First-principles data

formula; system; theory; remark; result
surface reaction CH3CH2I_ads → CH3CHI_ads + H_ads on Rh(111) with 3.0 × 10¹⁴ cm⁻² of preadsorbed PF3; cell cross-section 1.01 nm^2; optB88-vdW//rev-vdW-DF2; "the same calculation in rev-vdW-DF2 missed its lab check on clean surfaces' barriers; the barrier may be too high, as the path starts above the reactants' lowest state; only an estimate, as no saddle converged; a reactant or product has no intact minimum; further bonds break past the saddle"; intrinsic activation energy of the surface step, from the adsorbed reactant 0.93 eV
amorphous SiO2 with 4.1×10¹⁴ OH/cm²; "reaction O-H* + O-SiHCl2* → (O)2SiHCl* + HCl (later ligand exchange; following O-H* + SiHCl3 → O-SiHCl2* + HCl; the grafted Si is bonded to one O of the surface), periodic surface cell, 1.45 nm²"; RPBE//r2SCAN+rVV10; "r2SCAN+rVV10 missed its lab check on barriers; one patch of a glass that a learned potential made"; "activation barrier, largest rise from a minimum to a saddle 1.18 eV; reverse activation barrier, largest minimum-to-saddle rise 1.08 eV"
cubic ZnTe; Cl replacing Te, net spin moment: 1 μB for charge 0, 0 μB for charge -1; HSE06; one charge is never the lowest (negative U); "ΔQ (0/-1) 16.41 amu^½ Å; largest atom displacement on changing charge state, 0/-1 1.36 Å"
conversion of adsorbed (CH3)2NNH2 to adsorbed CH3N(CH2)NH2 plus adsorbed hydrogen on Ru(0001) covered beforehand by 0.6 p-cymene per nm²; 1.59 nm² cell, cymene: p-cymene; RPBE//rev-vdW-DF2; any barrier to entering the layer is left out; apparent activation barrier, referenced to the gas-phase reactant 0.53 eV